Computed values

With scalar-relativistic CCSD(T), we obtain for a free pair of neutral yttrium and gold atoms (lowest electronic state found, classical scattering by the repulsive part of the potential, by centre-of-mass energy) (remark: not checked against measurements) a transport cross section at 100 eV of 5.18 Å².

Calculations on a free pair of neutral fluorine and germanium atoms (lowest electronic state found, classical scattering by the repulsive part of the potential, by centre-of-mass energy) with scalar-relativistic r²SCAN (remark: not checked against measurements) yield a transport cross section at 100 eV of 2.53 Å², a transport cross section at 300 eV of 1.51 Å², a transport cross section at 1000 eV of 0.710 Å² and a transport cross section at 3000 eV of 0.322 Å².

Calculations on a free pair of neutral niobium and bismuth atoms (lowest electronic state found, classical scattering by the repulsive part of the potential, by centre-of-mass energy) with scalar-relativistic ωB97M-V (remark: not checked against measurements) yield a transport cross section at 100 eV of 5.90 Å², a transport cross section at 300 eV of 3.73 Å², a transport cross section at 1000 eV of 2.11 Å² and a transport cross section at 3000 eV of 1.17 Å².

Calculations on an isolated pair of neutral Ca and Mo atoms (lowest electronic state found, classical scattering by the repulsive part of the potential, by centre-of-mass energy) with scalar-relativistic CCSD(T) (remark: not checked against measurements; less sure, as one determinant describes the pair poorly) yield a transport cross section at 100 eV of 3.99 Å², a transport cross section at 300 eV of 2.45 Å², a transport cross section at 1000 eV of 1.30 Å² and a transport cross section at 3000 eV of 0.638 Å².

With scalar-relativistic PBE0, we obtain for a free pair of neutral manganese and thallium atoms (lowest electronic state found, classical scattering by the repulsive part of the potential, by centre-of-mass energy) (remark: not checked against measurements) a transport cross section at 100 eV of 4.82 Å², a transport cross section at 300 eV of 2.96 Å², a transport cross section at 1000 eV of 1.63 Å² and a transport cross section at 3000 eV of 0.897 Å².

Calculations on a free pair of neutral potassium and germanium atoms (lowest electronic state found, classical scattering by the repulsive part of the potential, by centre-of-mass energy) with scalar-relativistic CCSD(T) (remark: not checked against measurements) yield a transport cross section at 100 eV of 3.84 Å², a transport cross section at 300 eV of 2.19 Å², a transport cross section at 1000 eV of 1.08 Å² and a transport cross section at 3000 eV of 0.531 Å².

With scalar-relativistic PBE0, we obtain for an isolated pair of neutral B and Fe atoms (lowest electronic state found, classical scattering by the repulsive part of the potential, by centre-of-mass energy) (remark: not checked against measurements) a transport cross section at 100 eV of 1.72 Å², a transport cross section at 300 eV of 0.980 Å², a transport cross section at 1000 eV of 0.430 Å² and a transport cross section at 3000 eV of 0.174 Å².

With scalar-relativistic LDA, we obtain for a free pair of neutral helium and chromium atoms (lowest electronic state found, classical scattering by the repulsive part of the potential, by centre-of-mass energy) (remark: not checked against measurements) a transport cross section at 100 eV of 1.20 Å², a transport cross section at 300 eV of 0.565 Å², a transport cross section at 1000 eV of 0.219 Å² and a transport cross section at 3000 eV of 0.0720 Å².

Calculations on a free pair of neutral germanium and silver atoms (lowest electronic state found, classical scattering by the repulsive part of the potential, by centre-of-mass energy) with scalar-relativistic MP2 (remark: not checked against measurements) yield a transport cross section at 100 eV of 4.40 Å² and a transport cross section at 300 eV of 2.87 Å².

Calculations on a free pair of neutral copper and tungsten atoms (lowest electronic state found, classical scattering by the repulsive part of the potential, by centre-of-mass energy) with scalar-relativistic PBE0 (remark: not checked against measurements) yield a transport cross section at 100 eV of 4.17 Å², a transport cross section at 300 eV of 2.71 Å², a transport cross section at 1000 eV of 1.58 Å² and a transport cross section at 3000 eV of 0.894 Å².

Calculations on a free pair of neutral molybdenum and antimony atoms (lowest electronic state found, classical scattering by the repulsive part of the potential, by centre-of-mass energy) with scalar-relativistic CCSD(T) (remark: not checked against measurements; less sure, as one determinant describes the pair poorly) yield a transport cross section at 100 eV of 5.48 Å², a transport cross section at 300 eV of 3.43 Å², a transport cross section at 1000 eV of 1.89 Å² and a transport cross section at 3000 eV of 1.03 Å².

Calculations on an isolated pair of neutral Al and Xe atoms (lowest electronic state found, classical scattering by the repulsive part of the potential, by centre-of-mass energy) with scalar-relativistic LDA (remark: not checked against measurements) yield a transport cross section at 100 eV of 4.43 Å², a transport cross section at 300 eV of 2.47 Å², a transport cross section at 1000 eV of 1.23 Å² and a transport cross section at 3000 eV of 0.579 Å².

Calculations on a free pair of neutral arsenic and iodine atoms (lowest electronic state found, classical scattering by the repulsive part of the potential, by centre-of-mass energy) with scalar-relativistic Hartree-Fock (remark: not checked against measurements) yield a transport cross section at 100 eV of 5.13 Å², a transport cross section at 300 eV of 3.15 Å², a transport cross section at 1000 eV of 1.74 Å² and a transport cross section at 3000 eV of 0.906 Å².

With scalar-relativistic MP2, we obtain for a free pair of neutral chromium and iodine atoms (lowest electronic state found, classical scattering by the repulsive part of the potential, by centre-of-mass energy) (remark: not checked against measurements; less sure, as one determinant describes the pair poorly) a transport cross section at 3000 eV of 0.780 Å².

Calculations on a free pair of neutral aluminum and yttrium atoms (lowest electronic state found, classical scattering by the repulsive part of the potential, by centre-of-mass energy) with scalar-relativistic CCSD(T) (remark: not checked against measurements) yield a transport cross section at 100 eV of 3.91 Å², a transport cross section at 300 eV of 2.17 Å², a transport cross section at 1000 eV of 1.03 Å² and a transport cross section at 3000 eV of 0.481 Å².

With scalar-relativistic LDA, we obtain for an isolated pair of neutral Cl and Lu atoms (lowest electronic state found, classical scattering by the repulsive part of the potential, by centre-of-mass energy) (remark: not checked against measurements) a transport cross section at 100 eV of 4.06 Å², a transport cross section at 300 eV of 2.50 Å², a transport cross section at 1000 eV of 1.32 Å² and a transport cross section at 3000 eV of 0.686 Å².

Calculations on a free pair of neutral nickel and niobium atoms (lowest electronic state found, classical scattering by the repulsive part of the potential, by centre-of-mass energy) with scalar-relativistic MP2 (remark: not checked against measurements; less sure, as one determinant describes the pair poorly; far from CCSD(T), as second order isn't enough) yield a transport cross section at 100 eV of 3.65 Å², a transport cross section at 300 eV of 2.37 Å², a transport cross section at 1000 eV of 1.37 Å² and a transport cross section at 3000 eV of 0.731 Å².

Calculations on a free pair of neutral hydrogen and chromium atoms (lowest electronic state found, classical scattering by the repulsive part of the potential, by centre-of-mass energy) with scalar-relativistic PBE0 (remark: not checked against measurements) yield a transport cross section at 100 eV of 0.780 Å², a transport cross section at 300 eV of 0.355 Å², a transport cross section at 1000 eV of 0.117 Å² and a transport cross section at 3000 eV of 0.0322 Å².

Calculations on an isolated pair of neutral Rb and La atoms (lowest electronic state found, classical scattering by the repulsive part of the potential, by centre-of-mass energy) with scalar-relativistic CCSD(T) (remark: not checked against measurements) yield a transport cross section at 100 eV of 6.02 Å² and a transport cross section at 300 eV of 3.61 Å².

Calculations on an isolated pair of neutral Mn and Y atoms (lowest electronic state found, classical scattering by the repulsive part of the potential, by centre-of-mass energy) with scalar-relativistic LDA (remark: not checked against measurements) yield a transport cross section at 100 eV of 3.58 Å², a transport cross section at 300 eV of 2.33 Å², a transport cross section at 1000 eV of 1.32 Å² and a transport cross section at 3000 eV of 0.673 Å².

Calculations on a free pair of neutral tungsten and lead atoms (lowest electronic state found, classical scattering by the repulsive part of the potential, by centre-of-mass energy) with scalar-relativistic LDA (remark: not checked against measurements) yield a transport cross section at 100 eV of 5.91 Å², a transport cross section at 300 eV of 3.89 Å², a transport cross section at 1000 eV of 2.29 Å² and a transport cross section at 3000 eV of 1.34 Å².

Calculations on an isolated pair of neutral Rh and Cd atoms (lowest electronic state found, classical scattering by the repulsive part of the potential, by centre-of-mass energy) with scalar-relativistic PBE0 (remark: not checked against measurements) yield a transport cross section at 100 eV of 5.15 Å², a transport cross section at 300 eV of 3.29 Å², a transport cross section at 1000 eV of 1.86 Å² and a transport cross section at 3000 eV of 1.03 Å².

With scalar-relativistic LDA, we obtain for an isolated pair of neutral Se and Ag atoms (lowest electronic state found, classical scattering by the repulsive part of the potential, by centre-of-mass energy) (remark: not checked against measurements) a transport cross section at 100 eV of 4.45 Å², a transport cross section at 300 eV of 2.92 Å², a transport cross section at 1000 eV of 1.63 Å² and a transport cross section at 3000 eV of 0.855 Å².

Calculations on a free pair of neutral magnesium and titanium atoms (lowest electronic state found, classical scattering by the repulsive part of the potential, by centre-of-mass energy) with scalar-relativistic MP2 (remark: not checked against measurements) yield a transport cross section at 100 eV of 3.10 Å², a transport cross section at 300 eV of 1.63 Å², a transport cross section at 1000 eV of 0.724 Å² and a transport cross section at 3000 eV of 0.320 Å².

Calculations on an isolated pair of neutral K and Os atoms (lowest electronic state found, classical scattering by the repulsive part of the potential, by centre-of-mass energy) with scalar-relativistic r²SCAN (remark: not checked against measurements) yield a transport cross section at 100 eV of 4.18 Å², a transport cross section at 300 eV of 2.64 Å², a transport cross section at 1000 eV of 1.46 Å² and a transport cross section at 3000 eV of 0.762 Å².

With scalar-relativistic LDA, we obtain for a free pair of neutral argon and hafnium atoms (lowest electronic state found, classical scattering by the repulsive part of the potential, by centre-of-mass energy) (remark: not checked against measurements) a transport cross section at 100 eV of 4.25 Å², a transport cross section at 300 eV of 2.57 Å², a transport cross section at 1000 eV of 1.37 Å² and a transport cross section at 3000 eV of 0.710 Å².

Calculations on a free pair of neutral potassium and cobalt atoms (lowest electronic state found, classical scattering by the repulsive part of the potential, by centre-of-mass energy) with scalar-relativistic MP2 (remark: not checked against measurements; far from CCSD(T), as second order isn't enough) yield a transport cross section at 100 eV of 2.93 Å², a transport cross section at 300 eV of 1.79 Å², a transport cross section at 1000 eV of 0.975 Å² and a transport cross section at 3000 eV of 0.470 Å².

With scalar-relativistic CCSD(T), we obtain for a free pair of neutral fluorine and tin atoms (lowest electronic state found, classical scattering by the repulsive part of the potential, by centre-of-mass energy) (remark: not checked against measurements) a transport cross section at 100 eV of 3.24 Å², a transport cross section at 300 eV of 1.92 Å², a transport cross section at 1000 eV of 0.948 Å² and a transport cross section at 3000 eV of 0.440 Å².

With scalar-relativistic LDA, we obtain for a free pair of neutral niobium and tungsten atoms (lowest electronic state found, classical scattering by the repulsive part of the potential, by centre-of-mass energy) (remark: not checked against measurements) a transport cross section at 100 eV of 4.58 Å², a transport cross section at 300 eV of 3.16 Å², a transport cross section at 1000 eV of 1.88 Å² and a transport cross section at 3000 eV of 1.06 Å².

With scalar-relativistic ωB97M-V, we obtain for a free pair of neutral magnesium and lead atoms (lowest electronic state found, classical scattering by the repulsive part of the potential, by centre-of-mass energy) (remark: not checked against measurements) a transport cross section at 100 eV of 4.14 Å², a transport cross section at 300 eV of 2.51 Å², a transport cross section at 1000 eV of 1.28 Å² and a transport cross section at 3000 eV of 0.637 Å².

Calculations on a free pair of neutral carbon and chromium atoms (lowest electronic state found, classical scattering by the repulsive part of the potential, by centre-of-mass energy) with scalar-relativistic r²SCAN (remark: not checked against measurements) yield a transport cross section at 100 eV of 1.83 Å², a transport cross section at 300 eV of 1.07 Å², a transport cross section at 1000 eV of 0.483 Å² and a transport cross section at 3000 eV of 0.194 Å².

Calculations on a free pair of neutral boron and chromium atoms (lowest electronic state found, classical scattering by the repulsive part of the potential, by centre-of-mass energy) with scalar-relativistic LDA (remark: not checked against measurements) yield a transport cross section at 100 eV of 1.75 Å², a transport cross section at 300 eV of 0.992 Å², a transport cross section at 1000 eV of 0.424 Å² and a transport cross section at 3000 eV of 0.168 Å².